Crystal & System & Theory & Remark & Result \\
\hline
amorphous indium gallium zinc oxide with an atomic ratio of In:Ga:Zn = 2:1:3 & In atom (bonded to 5 O at 2.09 to 2.17 Å), melt-quench model no. 7, without defects & HSE06 on r²SCAN geometries & such values missed their lab check, which had only other elements; a learned potential made the glass & ¹¹⁵In nuclear quadrupole coupling constant (C_Q) 267 MHz \\
In-Zn-O in the amorphous phase (In:Zn at. ratio 5:1) & In atom (bonded to 6 O; to 5 O without the defect; 3.32 Å from the defect) at an O vacancy holding two H (charge 0; as two H on metals; the missing O was bonded to 3 In; nearest metals In at 2.0 Å, In at 2.1 Å, In at 2.2 Å, In at 3.3 Å and Zn at 3.3 Å) & HSE06 on r²SCAN geometries & such values missed their lab check, which had only other elements; a learned potential made the glass & ¹¹⁵In nuclear quadrupole coupling constant (C_Q) -118 MHz \\
low-density amorphous InGaZnO4 (4.75 g/cm³) & In atom (bonded to 5 O; to 6 O without the defect; 1.98 Å from the defect) at an O vacancy (charge +2; the missing O was bonded to 3 In and 1 Ga; nearest metals In at 2.0 Å, In at 2.2 Å, Ga at 2.4 Å, In at 2.8 Å and Zn at 3.6 Å) & DFT-r2SCAN & such values missed their lab check, which had only other elements; a learned potential made the glass; includes a lasting rearrangement of the glass & ¹¹⁵In nuclear quadrupole coupling constant (C_Q) 372 MHz; electric-field-gradient (EFG) asymmetry η 0.27 \\
amorphous indium gallium zinc oxide with an atomic ratio of In:Ga:Zn = 2:1:1 & In atom (bonded to 5 O; 3.55 Å from the defect) at an O vacancy with one H 3.4 Å away (charge -1; as H on metal; the missing O was bonded to 3 In and 1 Zn; the metals nearest to the vacant site are Ga at 1.6 Å, In at 1.7 Å, In at 2.4 Å, Zn at 3.0 Å and In at 3.6 Å) & LAK on r²SCAN geometries & such values missed their lab check, which had only other elements; a learned potential made the glass; metals trap two of the electrons, and in HSE06 such forms are almost never as stable as charge +1 & ¹¹⁵In nuclear quadrupole coupling constant (C_Q) -131 MHz \\
amorphous In2O3 & In atom (bonded to 5 O; to 6 O without the defect; 2.20 Å from the defect) at an O vacancy (charge +2; the missing O was bonded to 3 In; nearest metals In at 2.1 Å, In at 2.2 Å, In at 2.4 Å, In at 2.8 Å and In at 3.3 Å) & HSE06 on r²SCAN geometries & such values missed their lab check, which had only other elements; a learned potential made the glass & ¹¹⁵In nuclear quadrupole coupling constant (C_Q) -91 MHz \\
amorphous In-Ga oxide (In:Ga = 1:2) & In atom (bonded to 6 O; 2.61 Å from the defect) at interstitial H (charge +1; as a hydroxyl; nearest metals Ga at 2.3 Å, In at 2.6 Å, In at 2.6 Å, Ga at 2.7 Å and Ga at 2.7 Å) & LAK on r²SCAN geometries & such values missed their lab check, which had only other elements; a learned potential made the glass; the sign means little, as η is near 1 & ¹¹⁵In nuclear quadrupole coupling constant (C_Q) 205 MHz \\
amorphous indium gallium zinc oxide with an atomic ratio of In:Ga:Zn = 4:1:1 & In atom (bonded to 5 O at 2.04 to 2.22 Å), melt-quench model no. 5, without defects & DFT-r2SCAN & such values missed their lab check, which had only other elements; a learned potential made the glass & ¹¹⁵In nuclear quadrupole coupling constant (C_Q) 245 MHz; electric-field-gradient (EFG) asymmetry η 0.81 \\
amorphous In-Ga-Zn oxide (In:Ga:Zn = 2:3:1) & In atom (bonded to 5 O at 2.05 to 2.42 Å), defect-free, quenched sample 4 & HSE06 on r²SCAN geometries & such values missed their lab check, which had only other elements; a learned potential made the glass & ¹¹⁵In nuclear quadrupole coupling constant (C_Q) 333 MHz \\
In-Ga-O in the amorphous phase (In:Ga at. ratio 2:1) & In atom (bonded to 6 O; 3.85 Å from the defect) at an O vacancy with one H 2.6 Å away (charge -1; as H on metal; the missing O was bonded to 3 In and 1 Ga; the metals nearest to the vacant site are In at 1.7 Å, Ga at 2.2 Å, In at 2.2 Å, Ga at 2.5 Å and Ga at 3.5 Å) & HSE06 on r²SCAN geometries & such values missed their lab check, which had only other elements; a learned potential made the glass; metals trap two of the electrons, and in HSE06 such forms are almost never as stable as charge +1 & ¹¹⁵In nuclear quadrupole coupling constant (C_Q) 124 MHz \\
amorphous indium gallium zinc oxide with an atomic ratio of In:Ga:Zn = 1:4:1 & In atom (with a share of the trapped electrons; neighbours O at 2.11, 2.17, 2.24, 2.46 and 2.46 Å; nearest metal Ga at 2.56 Å; 2.75 Å from the defect) at interstitial H (charge -1; as a hydroxyl; nearest metals In at 2.4 Å, Ga at 2.5 Å, Ga at 2.7 Å, In at 2.8 Å and In at 2.8 Å) & LAK on r²SCAN geometries & such values missed their lab check, which had only other elements; a learned potential made the glass; metals trap two of the electrons, and in HSE06 such forms are almost never as stable as charge +1; includes a lasting rearrangement of the glass & ¹¹⁵In nuclear quadrupole coupling constant (C_Q) -324 MHz; electric-field-gradient (EFG) asymmetry η 0.52 \\
In-Zn-O in the amorphous phase (In:Zn at. ratio 1:1) & In atom (bonded to 5 O at 2.06 to 2.17 Å), melt-quench model no. 5, without defects & HSE06 on r²SCAN geometries & such values missed their lab check, which had only other elements; a learned potential made the glass & ¹¹⁵In nuclear quadrupole coupling constant (C_Q) -77 MHz \\
amorphous indium gallium zinc oxide with an atomic ratio of In:Ga:Zn = 3:2:1 & In atom (bonded to 5 O; 2.48 Å from the defect) at an O vacancy (charge 0; the missing O was bonded to 1 In, 1 Ga and 1 Zn; nearest metals Zn at 1.5 Å, Ga at 1.7 Å, In at 2.5 Å, In at 3.1 Å and Ga at 3.4 Å) & DFT-r2SCAN & such values missed their lab check, which had only other elements; a learned potential made the glass & ¹¹⁵In nuclear quadrupole coupling constant (C_Q) 201 MHz; electric-field-gradient (EFG) asymmetry η 0.50 \\
amorphous indium gallium zinc oxide with an atomic ratio of In:Ga:Zn = 2:1:2 & In atom (bonded to 5 O at 2.08 to 2.19 Å), melt-quench model no. 6, without defects & HSE06 on r²SCAN geometries & such values missed their lab check, which had only other elements; a learned potential made the glass & ¹¹⁵In nuclear quadrupole coupling constant (C_Q) -57 MHz \\
In-Zn-O in the amorphous phase (In:Zn at. ratio 2:1) & In atom (with a share of the trapped electrons; neighbours O at 2.13, 2.18 and 2.23 Å; H at 2.41 Å; nearest metal Zn at 2.83 Å; 1.41 Å from the defect) at an O vacancy with one H 2.8 Å away (charge -1; as H on metal; the missing O was bonded to 3 In; the metals nearest to the vacant site are In at 1.4 Å, Zn at 2.0 Å, Zn at 2.4 Å, In at 2.5 Å and Zn at 3.2 Å) & LAK on r²SCAN geometries & such values missed their lab check, which had only other elements; a learned potential made the glass; the structure isn't a minimum in HSE06; it may ionize in a larger cell; metals trap two of the electrons, and in HSE06 such forms are almost never as stable as charge +1 & ¹¹⁵In nuclear quadrupole coupling constant (C_Q) -317 MHz; electric-field-gradient (EFG) asymmetry η 0.50 \\
amorphous indium gallium zinc oxide with an atomic ratio of In:Ga:Zn = 3:1:2 & In atom (with a share of the trapped electrons; neighbours O at 2.23, 2.34, 2.36 and 2.60 Å; nearest metal In at 3.09 Å; 1.5 Å from the defect) at an O vacancy with one H 4.4 Å away (charge -1; as H on metal; the missing O was bonded to 3 In; the metals nearest to the vacant site are In at 1.5 Å, In at 2.2 Å, Ga at 2.5 Å, In at 2.7 Å and In at 3.5 Å) & HSE06 on r²SCAN geometries & such values missed their lab check, which had only other elements; a learned potential made the glass; it may ionize in a larger cell; metals trap two of the electrons, and in HSE06 such forms are almost never as stable as charge +1; includes a lasting rearrangement of the glass & ¹¹⁵In nuclear quadrupole coupling constant (C_Q) -313 MHz; electric-field-gradient (EFG) asymmetry η 0.59 \\
In-Ga-O in the amorphous phase (In:Ga at. ratio 3:1) & In atom (with a share of the trapped electrons; neighbours O at 2.05, 2.22, 2.23, 2.39 and 2.42 Å; nearest metal In at 2.95 Å; 4.48 Å from the defect) at interstitial H (charge -1; as a hydroxyl; nearest metals Ga at 2.3 Å, In at 2.7 Å, In at 2.8 Å, In at 2.9 Å and In at 3.1 Å) & HSE06 on r²SCAN geometries & such values missed their lab check, which had only other elements; a learned potential made the glass; metals trap two of the electrons, and in HSE06 such forms are almost never as stable as charge +1; includes a lasting rearrangement of the glass; the sign means little, as η is near 1 & ¹¹⁵In nuclear quadrupole coupling constant (C_Q) 306 MHz; electric-field-gradient (EFG) asymmetry η 0.92 \\
In-Ga-O in the amorphous phase (In:Ga at. ratio 1:1) & In atom (bonded to 6 O; 2.66 Å from the defect) at an O vacancy (charge +2; the missing O was bonded to 1 In and 3 Ga; nearest metals Ga at 2.2 Å, Ga at 2.3 Å, Ga at 2.3 Å, In at 2.7 Å and Ga at 3.0 Å) & DFT-r2SCAN & such values missed their lab check, which had only other elements; a learned potential made the glass & ¹¹⁵In nuclear quadrupole coupling constant (C_Q) 272 MHz; electric-field-gradient (EFG) asymmetry η 0.84 \\
amorphous indium gallium zinc oxide with an atomic ratio of In:Ga:Zn = 10:1:1 & In atom (bonded to 5 O; 3.17 Å from the defect) at an O vacancy (charge +2; the missing O was bonded to 2 In and 1 Zn; nearest metals Zn at 1.9 Å, In at 2.2 Å, In at 2.3 Å, In at 3.2 Å and In at 3.5 Å) & DFT-r2SCAN & such values missed their lab check, which had only other elements; a learned potential made the glass & ¹¹⁵In nuclear quadrupole coupling constant (C_Q) 182 MHz; electric-field-gradient (EFG) asymmetry η 0.07 \\
amorphous In-Ga-Zn oxide (In:Ga:Zn = 1:1:4) & In atom (bonded to 6 O; 3.56 Å from the defect) at an O vacancy holding one H (charge -1; as H on metal; the missing O was bonded to 1 Ga and 2 Zn; nearest metals Zn at 1.4 Å, Ga at 1.8 Å, Zn at 2.0 Å, Zn at 3.4 Å and In at 3.6 Å) & LAK on r²SCAN geometries & such values missed their lab check, which had only other elements; a learned potential made the glass; it may ionize in a larger cell; metals trap two of the electrons, and in HSE06 such forms are almost never as stable as charge +1 & ¹¹⁵In nuclear quadrupole coupling constant (C_Q) -118 MHz \\
amorphous indium gallium zinc oxide with an atomic ratio of In:Ga:Zn = 1:2:1 & In atom (bonded to 6 O at 2.05 to 2.38 Å), melt-quench model no. 8, without defects & DFT-r2SCAN & such values missed their lab check, which had only other elements; a learned potential made the glass; the sign means little, as η is near 1 & ¹¹⁵In nuclear quadrupole coupling constant (C_Q) 195 MHz; electric-field-gradient (EFG) asymmetry η 0.93 \\
amorphous indium gallium zinc oxide with an atomic ratio of In:Ga:Zn = 1:1:2 & In atom (bonded to 6 O; 3.66 Å from the defect) at interstitial H (charge -1; as H on metal; nearest metals Zn at 1.7 Å, Zn at 1.8 Å, Zn at 2.8 Å, Zn at 3.0 Å and In at 3.0 Å) & DFT-r2SCAN & such values missed their lab check, which had only other elements; a learned potential made the glass; usually not the lowest form at this charge & ¹¹⁵In nuclear quadrupole coupling constant (C_Q) -259 MHz; electric-field-gradient (EFG) asymmetry η 0.14 \\
amorphous indium gallium zinc oxide with an atomic ratio of In:Ga:Zn = 5:1:6 & In atom (bonded to 5 O at 2.07 to 2.33 Å), melt-quench model no. 5, without defects & DFT-r2SCAN & such values missed their lab check, which had only other elements; a learned potential made the glass & ¹¹⁵In nuclear quadrupole coupling constant (C_Q) -173 MHz; electric-field-gradient (EFG) asymmetry η 0.87 \\
In-Zn-O in the amorphous phase (In:Zn at. ratio 1:2) & In atom (bonded to 6 O; 2.66 Å from the defect) at interstitial H (charge +1; as a hydroxyl; nearest metals Zn at 2.4 Å, Zn at 2.5 Å, In at 2.7 Å, In at 2.7 Å and Zn at 3.0 Å) & LAK on r²SCAN geometries & such values missed their lab check, which had only other elements; a learned potential made the glass & ¹¹⁵In nuclear quadrupole coupling constant (C_Q) 231 MHz \\
amorphous In-Ga-Zn oxide (In:Ga:Zn = 1:3:2) & In atom (bonded to 4 O and 1 H; to 5 O without the defect; 2.00 Å from the defect) at an O vacancy holding one H (charge -1; as H on metal; the missing O was bonded to 2 In, 1 Ga and 1 Zn; nearest metals Ga at 2.1 Å, In at 2.2 Å, Zn at 2.2 Å, In at 2.4 Å and Zn at 3.2 Å) & DFT-r2SCAN & such values missed their lab check, which had only other elements; a learned potential made the glass; it may ionize in a larger cell; metals trap two of the electrons, and in HSE06 such forms are almost never as stable as charge +1 & ¹¹⁵In nuclear quadrupole coupling constant (C_Q) 254 MHz; electric-field-gradient (EFG) asymmetry η 0.62 \\